First-principles data

scheelite-type calcium selenate by DFT-r2SCAN → formation energy per atom -1.8 eV atom⁻¹; vs measured: CaSeO4 (phase not stated): formation enthalpy -1120 kJ/mol
Ti4RhAu intermetallic (P4/mmm) by DFT-r2SCAN → formation energy per atom -0.5 eV atom⁻¹
titanium tantalum germanide TiTaGe (I4/mmm) by MACE-MPA-0 (machine-learned potential) → formation energy per atom -0.5 eV atom⁻¹
CaAg5Mg intermetallic (I-4m2) by PET-OMAD-S (machine-learned potential) → formation energy per atom -0.2 eV atom⁻¹
ordered Hf0.75Ti0.25Se2 (C2/m) by vdW-DF-cx (remark: doubtful: it includes the strain energy of another functional's geometry) → formation energy per atom -1.2 eV atom⁻¹
Cd5PbSe6 (C2/m) by DFT-r2SCAN → formation energy per atom -0.7 eV atom⁻¹
tantalum niobium carbide Ta5NbC3 (P3m1) by MACE-MPA-0 (machine-learned potential) → formation energy per atom -0.6 eV atom⁻¹
Sc4C2SbAs (P-6m2) by optB88-vdW → formation energy per atom -0.9 eV atom⁻¹
stannic oxide (I-4) by PBEsol+D3(BJ) (remark: doubtful: it includes the strain energy of another functional's geometry) → formation energy per atom -1.3 eV atom⁻¹; vs measured: SnO2 (rutile, P42/mnm): formation enthalpy -138.8 kcal/mol
Cd4SeTe3 (P4/mmm) by SevenNet-0 (machine-learned potential) → formation energy per atom -0.3 eV atom⁻¹
Pd2RhAl3 (P-3m1) by DFT-HSE06 (remark: doubtful: it includes the strain energy of another functional's geometry) → formation energy per atom -1.1 eV atom⁻¹
AlGa2NP2 (P3m1) by PBEsol+D3 → formation energy per atom -0.4 eV atom⁻¹
potassium thallium niobium selenide KTl2NbSe4 (I-42m) by vdW-DF-cx → formation energy per atom -0.8 eV atom⁻¹
CrRu2Sn intermetallic (R-3m) by DFT-HSE06 → formation energy per atom -0.3 eV atom⁻¹
ordered In0.25Ga0.5Al0.25Sb (C2/m) by DFT-r2SCAN → formation energy per atom 0.1 eV atom⁻¹
Y2CdCu intermetallic (P4/mmm) by N12 → formation energy per atom -0.2 eV atom⁻¹